Calculated properties

Compound	Symmetry	Theory	Result
Ga₄Zn₂Ag₅	C2/m, #12	r2SCAN	⟨q_Bader⟩(Ag) -0.18 e; ⟨q_Bader⟩(Zn) 0.20 e; ⟨q_Bader⟩(Ga) 0.12 e
Al₂Zn₃Ag₂	C2/m, #12	r2SCAN	⟨q_Bader⟩(Ag) -0.42 e; ⟨q_Bader⟩(Zn) -0.29 e; ⟨q_Bader⟩(Al) 0.85 e
InPd₆Y₁₂	Im-3, #204	r2SCAN	⟨q_Bader⟩(Y) 1.27 e; ⟨q_Bader⟩(Pd) -2.03 e; ⟨q_Bader⟩(In) -2.60 e
Au₃PtBa₂Ge₄	P-4m2, #115	r2SCAN	⟨q_Bader⟩(Ba) 1.32 e; ⟨q_Bader⟩(Pt) -0.85 e; ⟨q_Bader⟩(Au) -0.81 e; ⟨q_Bader⟩(Ge) 0.16 e
Al₂ZnAgY₄	R-3m, #166	r2SCAN	⟨q_Bader⟩(Y) 1.47 e; ⟨q_Bader⟩(Ag) -1.40 e; ⟨q_Bader⟩(Zn) -1.20 e; ⟨q_Bader⟩(Al) -1.64 e
IrLaF₆	P-31c, #163	r2SCAN	⟨q_Bader⟩(La) 2.41 e; ⟨q_Bader⟩(Ir) 1.77 e; ⟨q_Bader⟩(F) -0.70 e
Au₄Pd₃Sc₂	C2/m, #12	r2SCAN	⟨q_Bader⟩(Sc) 1.70 e; ⟨q_Bader⟩(Pd) -0.38 e; ⟨q_Bader⟩(Au) -0.56 e
TaNaRbCl₆	P-31c, #163	r²SCAN+rVV10	⟨q_Bader⟩(Rb) 0.89 e; ⟨q_Bader⟩(Na) 0.88 e; ⟨q_Bader⟩(Ta) 2.32 e; ⟨q_Bader⟩(Cl) -0.68 e
Au₅AgBa₆	Immm, #71	r2SCAN	⟨q_Bader⟩(Ba) 1.22 e; ⟨q_Bader⟩(Ag) -0.97 e; ⟨q_Bader⟩(Au) -1.27 e
BaAl(BO₃)F₂ (barium aluminum borate difluoride)	P-62c, #190	r2SCAN	⟨q_Bader⟩(Ba) 1.72 e; ⟨q_Bader⟩(Al) 2.59 e; ⟨q_Bader⟩(B) 2.42 e; ⟨q_Bader⟩(O) -1.65 e; ⟨q_Bader⟩(F) -0.89 e
C₂₆H₂₆Br₂O₂P₂	P-1, #2	r²SCAN+rVV10	⟨q_Bader⟩(C) -0.19 e; ⟨q_Bader⟩(H) 0.12 e; ⟨q_Bader⟩(P) 3.13 e; ⟨q_Bader⟩(O) -1.45 e; ⟨q_Bader⟩(Br) -0.72 e
AlMgAg₂Se₄	I-4, #82	r²SCAN+rVV10	⟨q_Bader⟩(Ag) 0.37 e; ⟨q_Bader⟩(Mg) 1.64 e; ⟨q_Bader⟩(Al) 2.23 e; ⟨q_Bader⟩(Se) -1.15 e
Ni₂LaGeN	Cmcm, #63	r2SCAN	⟨q_Bader⟩(La) 1.71 e; ⟨q_Bader⟩(Ni) 0.03 e; ⟨q_Bader⟩(Ge) -0.26 e; ⟨q_Bader⟩(N) -1.50 e
PtSr	P6₃/mmc, #194	r2SCAN	⟨q_Bader⟩(Sr) 1.35 e; ⟨q_Bader⟩(Pt) -1.35 e
AlCoNd₃S₇	P6₃, #173	r2SCAN	⟨q_Bader⟩(Nd) 1.99 e; ⟨q_Bader⟩(Co) 0.95 e; ⟨q_Bader⟩(Al) 2.36 e; ⟨q_Bader⟩(S) -1.33 e
GaNi₃Ca₂Ge₄	P-4m2, #115	r2SCAN	⟨q_Bader⟩(Ca) 1.39 e; ⟨q_Bader⟩(Ni) -0.44 e; ⟨q_Bader⟩(Ga) 0.15 e; ⟨q_Bader⟩(Ge) -0.40 e
Sr2Ag3Ga4Al	P-4m2	r2SCAN	⟨q_Bader⟩(Sr) 1.39 e; ⟨q_Bader⟩(Ag) -0.71 e; ⟨q_Bader⟩(Ga) -0.38 e; ⟨q_Bader⟩(Al) 0.87 e
Li₃LuB₂O₆	P2₁/c, #14	r2SCAN	⟨q_Bader⟩(Li) 0.90 e; ⟨q_Bader⟩(Lu) 2.25 e; ⟨q_Bader⟩(B) 2.41 e; ⟨q_Bader⟩(O) -1.63 e
Bi₄AgRh₃Ba₂	P-4m2, #115	r²SCAN+rVV10	⟨q_Bader⟩(Ba) 1.26 e; ⟨q_Bader⟩(Rh) -0.70 e; ⟨q_Bader⟩(Ag) -0.24 e; ⟨q_Bader⟩(Bi) -0.04 e
FeW₄V₅	P4/mmm, #123	r2SCAN	⟨q_Bader⟩(V) 0.75 e; ⟨q_Bader⟩(W) -0.75 e; ⟨q_Bader⟩(Fe) -0.72 e
Sr₂GeSe₂S₂	P2₁/m, #11	r²SCAN+rVV10	⟨q_Bader⟩(Sr) 1.56 e; ⟨q_Bader⟩(Ge) 1.21 e; ⟨q_Bader⟩(Se) -1.03 e; ⟨q_Bader⟩(S) -1.13 e
RuFr₂F₆	P-3m1, #164	r2SCAN	⟨q_Bader⟩(Fr) 0.96 e; ⟨q_Bader⟩(Ru) 2.19 e; ⟨q_Bader⟩(F) -0.68 e
ScCaB₁₂	P4/mmm, #123	r2SCAN	⟨q_Bader⟩(Ca) 1.56 e; ⟨q_Bader⟩(Sc) 1.79 e; ⟨q_Bader⟩(B) -0.28 e
MnLiKI₄	I-4, #82	r²SCAN+U+rVV10	⟨q_Bader⟩(K) 0.84 e; ⟨q_Bader⟩(Li) 0.89 e; ⟨q_Bader⟩(Mn) 1.18 e; ⟨q_Bader⟩(I) -0.73 e